Crystal  System  Theory  Shortest adsorbate-surface Ir-Ir bond length [Å]  Minimum adsorbate–surface O–Ir distance [Å]  Minimum adsorbate–surface C–Ir distance [Å]  Longest iridium-oxygen bond length in the adsorbate [Å]  Longest oxygen-carbon bond length in the adsorbate [Å]  max. C-C bond length (adsorbate) [Å]
IrO(hfac) adsorbed on Ir(111)  hfac: hexafluoroacetylacetonate  rev-vdW-DF2  2.47  1.98  2.15  2.09  1.42  1.54